H3Se2 in P1, at 1 GPa by B3LYP => calculated smallest direct gap 4.201 eV
UNi2B2C in #139 by DFT-PBEsol => volume 10.4 Å³ per atom
NbMoWSSe5 in #8 by r²SCAN+D3(BJ) => lattice constant a 17.38 Å, lattice constant b 3.341 Å, lattice constant c 6.621 Å, density 7.212 g/cm³, mean distance to the nearest neighbour 2.495 Å, β of the conventional cell 106.8 °
Ba2SrIrSe6 in #225 by GAM => energy of formation -0.72 eV per atom